First-principles data

Sr2CuB2O6 (P21/c), neutral O vacancy (site 2 of 3), 44-atom cell, from the pure elements | PBEsol | E$_{form}$: 3.9 eV
RaHN (I4mm), neutral N vacancy, 24-atom cell, from the pure elements | OFR2 (remark: doubtful: it includes the strain energy of another functional's geometry) | E$_{form}$: 1.6 eV
Mg4In5Ga (P-1), neutral In vacancy (next to 1 Ga, 4 In and 7 Mg), 30-atom cell, from the pure elements | PBEsol | E$_{form}$: 0.7 eV
Y$_3$SeS$_2$ (P-3m1), neutral Y vacancy (next to 6 S), 24-atom cell, from the pure elements | HSE06 (remark: doubtful: it includes the strain energy of another functional's geometry) | E$_{form}$: 1.0 eV
Y2MnPt3Si4 (P-4m2), neutral Pt vacancy defect (Vac_Pt) (4-fold site), 30-atom cell, chemical potentials of the pure elements | r2SCAN+rVV10 | E$_{form}$: 1.7 eV
Mo$_5$Sc (Cmmm), neutral Sc-on-Mo antisite (next to 6 Mo and 2 Sc), 36-atom cell, Sc-rich | HSE06 (remark: doubtful: it includes the strain energy of another functional's geometry) | E$_{form}$: 1.0 eV
Zr4Ru7Si6 (Im-3m), neutral Si-on-Ru antisite (12-fold site), 34-atom cell, from the pure elements | HSE06 (remark: doubtful: it includes the strain energy of another functional's geometry) | E$_{form}$: -0.4 eV
VCoSi (P-62m), neutral V-on-Co antisite, 27-atom cell, from the pure elements | PBEsol | E$_{form}$: 0.4 eV
Tl$_2$Pd$_3$Se$_2$ (R-3m), neutral Pd vacancy, 28-atom cell, from the pure elements | r2SCAN | E$_{form}$: 0.6 eV
Sn$_3$FeCa (I4mm), neutral Fe vacancy, 25-atom cell, from the pure elements | LDA (remark: doubtful: it includes the strain energy of another functional's geometry) | E$_{form}$: 0.1 eV
Sn$_2$CaBa$_3$O$_9$ (P-3m1), neutral Ba vacancy (site 2 of 2), 30-atom cell, from the pure elements | AM05 (remark: doubtful: it includes the strain energy of another functional's geometry) | E$_{form}$: 9.2 eV
La$_4$As$_2$SbBi (P2/m), neutral La vacancy (next to 3 As, 1 Bi and 2 Sb), 32-atom cell, from the pure elements | r2SCAN+SOC (remark: doubtful: it includes the strain energy of another functional's geometry) | E$_{form}$: 5.9 eV